| compound | symmetry | case | method | remark | result |
|---|---|---|---|---|---|
| Cl/Ge(001)-(2×1) (fully covered apart from the reacting sites) | - | band of the umbrella of SiH3 bonded to Ge (one mode per cell) at the reacting site after the step SiH4(g) → SiH3* + H* (at the two atoms of one dimer (bare Ge and bare Ge)), simulation cell of 2.6 nm² | rev-vdW-DF2 | not checked against measurements; the product may have lower forms | integrated IR absorption intensity per cell, polarised along the surface normal 74 km/mol |
| bare Rh(111) | - | band of the skeletal bend at CH bonded to two C and Rh (mixed with the antisymmetric Rh-C stretch of CH bonded to two C and Rh; Rh-C stretch of CH bonded to two C and Rh; the 3rd highest in wavenumber of 3 such; one mode per cell) at the reacting site after the step RuCp2 → Ru(C5H5)* + C5H5*, 1.0 nm² cell | r²SCAN+rVV10 | such values missed their lab check in r2SCAN+rVV10; the product may have lower forms | harmonic wavenumber 400 cm^-1; ω_harm (D in place of H) 384 cm^-1 |
| F-43m GaSb host with indium incorporated at 3.12% of the gallium lattice positions (5.5×10²⁰ cm⁻³) | - | regular array of uncharged dopant atoms, r2SCAN+rVV10-optimized cell of the undoped host, spin-orbit effects omitted | LAK on r²SCAN geometries | not checked against measurements | number of free carriers per dopant atom in the host bands 0.00 |
| a-In–Ga–Zn–O with cation ratio In:Ga:Zn = 2:1:3 | - | Zn atom (bonded to 4 O; 3.14 Å from the defect) at an O vacancy holding one H (charge -1; as H on metal; the missing O was bonded to 2 In and 1 Ga; nearest metals Ga at 2.0 Å, In at 2.4 Å, In at 2.4 Å, Zn at 3.1 Å and Ga at 3.1 Å) | LAK on r²SCAN geometries | such values missed their lab check; a learned potential made the glass; it may ionize in a larger cell; metals trap two of the electrons, and in HSE06 such forms are almost never as stable as charge +1; includes a lasting rearrangement of the glass | ⁶⁷Zn quadrupolar coupling constant C_Q 19.5 MHz |
| anatase-phase TiO₂ in which 2 Y and 1 W replace Ti atoms in a cell of 16 formula units | - | lowest in energy of the arrangements tried, cell shape and volume relaxed, space group P1 | r²SCAN+rVV10 | not checked against measurements | calculated E_g 2.54 eV |
| substitutional Ga on the Ta site in amorphous TaB₂ | - | site average | r²SCAN | not checked against measurements; a learned potential made the glass; only 2 sites gave a value; sites were chosen for an easy hop of the host's atom | attractive interaction energy with a neighbouring Ta vacancy (negative if repulsive) 0.32 eV |
| molybdenum silicide Mo₃Si | #223 | Co diffusion by exchange with a vacancy, Mo-site substitutional–vacancy pair, vacancy also on the Mo site | RPBE on r²SCAN geometries | - | magnetic moment of the cobalt atom in the minimum-energy configuration 0 μB |
| Si(100)-(2×1):H (one H per dimer atom) | - | reaction Si-H* + ZrI4 → Si-ZrI3* + HI (ligand exchange on a hydrogen-ended surface), simulation cell of area 1.18 nm² | HSE06-D3(BJ)//r²SCAN+rVV10 | not checked against measurements | ΔE_ads of the pre-reaction complex (negative when bound) -0.83 eV; overall reaction energy ΔE (isolated reactants → isolated products) 0.83 eV; reaction energy ΔE_r before product desorption, referenced to the separated reactants 0.57 eV; desorption energy E_des of the gaseous product 0.26 eV |
| reaction Mo(CH2CHCH2)Cp(CO)2* → Mo(CH2CHCH2)(CO)2* + (Cp)* on Mo(321) precovered with 1.8 (Cp) per nm² | - | A = 1.67 nm² | harmonic transition-state theory on r²SCAN+rVV10//rev-vdW-DF2 | the same calculation in rev-vdW-DF2 missed its lab check on clean surfaces' barriers; the barrier may be far too high, as the path may not begin at the reactant's lowest pose; a lower path, on which other bonds change too, may exist; only an estimate, as no saddle converged; may be too fast, as any rise to the separated fragments isn't counted | log10 of the unblocked reaction probability per gas-surface encounter at 300 °C (no blocking by the layer) 0.0 |
| the gas-phase reaction CH2CCHNH2 → CHCCHNH + H2 | - | - | transition-state theory on ωB97M(2)//PBE0-D3(BJ) with Lindemann falloff | the same calculation in ωB97M-V missed its lab check on main-group rates | lg(k/s⁻¹) at 300 °C in 100 Pa of N₂ -14.8 |
| N adatom on free-standing monolayer GaSe | - | - | HSE06 | the same atoms are lower as another defect; not checked against measurements | binding energy of the free neutral atom to the sheet (positive if bound) 1.09 eV |
| one carbon atom introduced into the amorphous Ti₃₅Al₁₅N₅₀ structure | - | in one cell, at the most stable site, with nearby atoms Al 1.91, Ti 2.04, Ti 2.07, Ti 2.14, Ti 2.32 Å away | r²SCAN | a most stable site has a host atom moved to another place, and a lower one may have been missed; a learned potential made the glass | q_Bader(C) -2.14 e; approx. partial volume V_C 7.0 Å³; Δμ_cell from adding C -0.68 μB; max. displacement u_max of the host atoms (reached by N) 2.35 Å |